| Crystal | Space group | Case | Method | Result |
|---|---|---|---|---|
| CdHgSTe | R3m, #160 | - | Stillinger-Weber (force field) | lowest optical phonon at the zone centre (negative if imaginary) 55.75 cm⁻¹ |
| TiNbCN | R3m | (11-20) surface, 9.2 Å film | PBEsol | mean distance to the nearest neighbour 2.075 Å; distance between the film's outermost nuclei 7.711 Å; shortest distance between two atoms 1.970 Å |